cubic AlIr (space group Pm-3m), Cd incorporated on the Al sublattice by RPBE on r²SCAN geometries (remark: not checked against measurements) -> solution energy (against bulk Cd and bulk Al) 2.44 eV
ZnO, complex of Ag incorporated on the Zn sublattice and Al incorporated on the Zn sublattice, charge +1, spin 1/2, about C1 symmetry, nucleus: Zn with 4 O at 1.96 to 1.99 Å, 3.36 Å from the atom with the most spin by PBEsol on HSE06 geometries (remark: the isotropic part lacks core polarization) -> isotropic ⁶⁷Zn hyperfine coupling a -5.20 MHz, axial ⁶⁷Zn hyperfine coupling b (A∥ = a + 2b) 1.13 MHz
amorphous In-Ga-O with In:Ga = 3:1, Ga atom (bonded to 5 O; 3.78 Å from the defect) at interstitial H (charge +1; as a hydroxyl; nearest metals Ga at 2.4 Å, In at 2.6 Å, In at 2.7 Å, In at 3.4 Å and In at 3.6 Å) by LAK on r²SCAN geometries (remark: such values missed their lab check; a learned potential made the glass) -> quadrupole coupling C_Q of ⁷¹Ga -23.2 MHz
GaN, complex of F incorporated on the N sublattice and Sn incorporated on the Ga sublattice, charge +1, C1 but nearly Cs symmetry, atom: the defect's F, with 3 Ga as neighbours by r²SCAN -> single-atom (Einstein) wavenumber (stiffest axis, with all other atoms held) 339 cm-1, single-atom (Einstein) wavenumber (middle axis, with all other atoms held) 303 cm-1, single-atom (Einstein) wavenumber (softest axis, with all other atoms held) 291 cm-1
gaseous Mo(CO)5(py)⁻, doublet, anion of: pentacarbonyl(pyridine)molybdenum by ωB97X-D3(BJ) -> largest C-Mo-N angle 180 degrees
Ge, complex of Al at a substitutional site and In at a substitutional site, N↑ − N↓ equivalent to 1 μB at q = -1 and 0 μB at q = -2 by HSE06 (remark: the pair isn't bound at some charges; such values missed their lab check) -> emission width at 0 K (electron capture at charge -1) 0.12 eV, emission width at 0 K (hole capture at charge -2) 0.10 eV
monoclinic HfO$_2$, complex of S incorporated on the O sublattice and a missing O atom, charge -1, spin 1/2, on the O site with 3 Hf at a mean 2.08 Å and the O site with 3 Hf at a mean 2.08 Å, about C1 symmetry, nucleus: Hf with 7 O at 2.05 to 2.24 Å, 3.38 Å from the atom with the most spin by PBEsol on HSE06 geometries (remark: this charge is never the stable one) -> net spin on the atom (in its Voronoi cell) 0.020 electrons
Si (Fd-3m) with O on 0.781% of the Si sites (3.9×10²⁰ cm⁻³), periodic array of neutral dopants, at the undoped r2SCAN lattice, site symmetry mm2, no spin-orbit coupling by r²SCAN (remark: not checked against measurements) -> band velocity relative to the undoped band's (corrected for the array's band folding, conduction band, at the level that one electron per dopant would reach) 0.97, spectral weight kept by the unfolded band (conduction band, at the level that one electron per dopant would reach) 92 %, share of the band on O (conduction band, at the level that one electron per dopant would reach) 0.6 %, share of the band on the replaced atom before doping (conduction band, at the level that one electron per dopant would reach) 0.8 %
a-GeO$_2$, reaction Ge-O + CH3OH → Ge-OCH3 + H-O of one molecule with one Ge-O bond, one representative site, d(Ge–O) = 1.76 Å, ∠Ge–O–Ge = 126°, attacked Ge bound to 4 O, leaving O to 2 Ge by rev-vdW-DF2 on r²SCAN+rVV10 geometries (remark: not checked against measurements; a learned potential made the glass) -> energy of the molecule beside the bond before it reacts (relative to the free gas and the empty glass) -0.52 eV
gaseous Ge(OAc)2, name: bis(acetato)germanium by binary-encounter-Bethe (BEB) theory on G0W0 levels//ωB97X-D3(BJ) (remark: this method missed its lab check) -> peak total electron-impact ionization cross section 18.8 Å²
a-InGaZnO$_4$ obtained at a quenching rate of 3 K ps⁻¹, O atom (neighbours Ga at 1.77 Å (which has 3 O), Zn at 1.96 Å (4 O), In at 2.19 Å (5 O); 3.48 Å from the defect) at an O vacancy (charge +2; the missing O was bonded to 1 Ga and 2 Zn; nearest metals Zn at 2.2 Å, Ga at 2.7 Å, Zn at 2.8 Å, Zn at 3.0 Å and Ga at 3.5 Å) by HSE06 ΔSCF on r²SCAN geometries (remark: not checked against measurements; a learned potential made the glass; includes a lasting rearrangement of the glass; without the cell's charged background, about 0.2 eV higher per unit of positive charge) -> core-level O 1s binding-energy shift (relative to its element's mean in the defect-free film) 0.65 eV
nitrogen diffusion from below toward the Ru(10-11) surface, N coverage 1.5 nm⁻², lowest-energy subsurface site (depth ≤ 2.15 Å) → lowest-energy adsorption site by BEEF-vdW + harmonic transition-state theory on rescaled rev-vdW-DF2 geometries and vibrations (remark: the same calculation in rev-vdW-DF2 missed its lab check) -> log10 of the rate constant in s⁻¹ (200 °C) 12.1, log10 of the rate constant in s⁻¹ (300 °C) 12.3, log10 of the rate constant in s⁻¹ (400 °C) 12.5
HfSiO4 (space group I41/amd), Co on Hf's site, charge -3, spin 1, about C2v symmetry, nucleus: O with 1 Si at 1.60 Å, 1 Hf at 2.10 Å and 1 Co at 2.15 Å, 2.15 Å from the atom with the most spin, mean of 2 alike by PBEsol on HSE06 geometries -> isotropic ¹⁷O hyperfine coupling a -17.9 MHz, axial ¹⁷O hyperfine coupling b (A∥ = a + 2b) -1.80 MHz, quadrupole coupling eQVzz/h of ¹⁷O -2.17 MHz, net spin on the atom (in its Voronoi cell) 0.014 electrons
alpha-Al$_2$O$_3$ (space group R-3c), Se incorporated on the O sublattice, charge +1, spin 1/2, about C2 symmetry, nucleus: Al with 5 O at 1.75 to 2.11 Å and 1 Se at 2.18 Å, 2.18 Å from the atom with the most spin, mean of 2 alike by PBEsol on HSE06 geometries (remark: this charge is never the stable one) -> quadrupole coupling eQVzz/h of ²⁷Al -12.7 MHz, net spin on the atom (in its Voronoi cell) 0.000 electrons
α-cristobalite SiO$_2$(101) surface with 4.9 single silanol groups per nm², band of the antisymmetric C-H stretch of CH3 bonded to N (the higher in wavenumber of 2 such; 2 modes per cell) at the reacting site after the step O-Mo(NMe2)3* → O-MoH(NMe2)2* + MeN=CH2 (earlier: Mo(NMe2)4 binds at O-H and loses NMe2 as HNMe2), cell area 1.6 nm² by rev-vdW-DF2 (remark: such values missed their lab check in r2SCAN+rVV10; the product may have lower forms) -> harmonic wavenumber (intensity-weighted mean) 3044 cm-1
(111) slab in vacuum with 5 cation layers cleaved from bulk cubic ZrO$_2$ (space group P-43m), with -4.5% biaxial strain applied, bare faces, no symmetry breaking allowed by one-shot HSE06 on r²SCAN+rVV10 orbitals and geometries (remark: not checked against measurements) -> energy of the equally strained crystal that it was cut from relative to the bulk monoclinic (P21/c) phase without strain 224.5 meV per cation
Ti on Zr's site in amorphous Ru50Zr50, mean over sites by RPBE on r²SCAN geometries (remark: not checked against measurements; a learned potential made the glass; only 1 site gave a value; sites were chosen for an easy hop of the host's atom) -> binding energy to a neighbouring Zr vacancy (positive if they attract) -0.14 eV, barrier to hop into a neighbouring Zr vacancy 0.35 eV
bare (110) surface of NiAl, ordered monolayer of the carboxylic acid C12H24O3 (R-COOH → RCOO* + ½ H2, R = 11-hydroxyundecyl) by BEEF-vdW on rev-vdW-DF2 geometries (remark: not checked against measurements; a small difference, which magnifies errors) -> reaction energy per added molecule (on going from 3.46 to 4.33 per nm², negative if favourable) -2.3 eV
hydroxylated hexagonal La$_2$O$_3$(0001) surface with 10.0 OH/nm², band of the Hf-O stretch of OH bonded to Hf and two La (mixed with the skeletal bend at La bonded to eight O; one mode per cell) at the reacting site before the step O-HfCl3* + H2O → O-HfCl2(OH)* + HCl (earlier: HfCl4 binds at O-H and loses Cl as HCl), cell area 1.2 nm² by r²SCAN+rVV10 (remark: one of several forms of this termination) -> mean length of the stretching bonds 2.106 Å, Cartesian force constant between the bond's two atoms (along the bond) 6.9 eV/Å², share of the named motion in the band 39 %
GaAs, interstitial Zn diffusion, path: the lowest for long-range travel, charge 0 by PBEsol (remark: a rival form or path lies close; the same calculation in r2SCAN missed its lab check) -> migration volume (positive if pressure raises the barrier) 0.5 Å³, slope of the migration barrier with tensile biaxial strain in the (001) plane (minimum over orientations) -27 meV/%, slope of the migration barrier with tensile biaxial strain in the (001) plane (maximum over orientations) 48 meV/%, slope of the migration barrier with tensile strain under uniaxial stress along [110] (minimum over orientations) -23 meV/%, slope of the migration barrier with tensile strain under uniaxial stress along [110] (maximum over orientations) 24 meV/%
hexagonal NbB$_2$ (space group P6/mmm), interstitial Rh diffusion by RPBE on r²SCAN geometries (remark: not checked against measurements) -> migration barrier (within the (001) plane) 3.42 eV, upper bound on the migration barrier (in all three dimensions) 3.60 eV, solution energy at the highest saddle (against bulk Rh) 9.21 eV, energy of the true interstitial above the lowest form, where it takes a host atom's site 3.32 eV, migration barrier as a true interstitial, never resting on a host atom's site 0.16 eV
Mn_i in amorphous Al$_2$O$_3$, total charge +2, E$_F$ halfway between the band edges, sample mean over cells with the metal at each cell's lowest-energy site by r²SCAN (remark: not checked against measurements; a learned potential made the glass; the glass settled further in some cells) -> solution energy (against bulk Mn) -0.16 eV, solution energy (against a free Mn atom) -3.38 eV
cubic BaF$_2$ (space group Fm-3m), C1 (fluorite) structure, fully relaxed tensile deformation in the [100] direction by r²SCAN (remark: past the first instability in r2SCAN) -> transverse strain (perpendicular to the load and to [010], at 47.5% tensile strain) -3.8 %, transverse strain (perpendicular to the load and to [010], at 50% tensile strain) -3.2 %, transverse strain (perpendicular to the load and to [010], at 52.5% tensile strain) -2.6 %, transverse strain (perpendicular to the load and to [010], at 55% tensile strain) -1.8 %, transverse strain (perpendicular to the load and to [010], at 57.5% tensile strain) -0.9 %
unsupported 6-cation-layer ZrO$_2$ (101) slab cleaved from the tetragonal P42/nmc phase, indexed on a 3.6 × 3.6 × 5.2 Å cell, with 2 H2O taken up on each face, doped with 1 Si for Zr per 45 Å² cell, dopants in the outermost cation layer by LDA on r²SCAN+rVV10 geometries (remark: not checked against measurements) -> solution energy (taking up α-cristobalite and giving off monoclinic ZrO2) -0.152 eV per Si